DFT results

PBEsol gives monoclinic Cl2 La2 O6 S1 Se1 (Pm) a VRH shear modulus G of 12.60 GPa, an aggregate Young's modulus Y (VRH) of 34.20 GPa, a max. Γ phonon freq. (computed cell) of 981.3 cm-1, a mixing energy relative to LaSeO3Cl and LaSO3Cl in the P21/m structure of 0.834 meV per atom, a Poisson's ratio (Voigt–Reuss–Hill average) of 0.357 and a speed of sound (longitudinal, polycrystalline) of 4.087 km s⁻¹.